{"formula": "LaMgAl11O19", "sg": "P63mc", "xc": "DFT-HSE06", "formation energy [eV atom⁻¹]": -3.19}
{"formula": "TiCoGa", "sg": "P-62m, #189", "xc": "DFT-r2SCAN", "formation energy [eV atom⁻¹]": -0.47}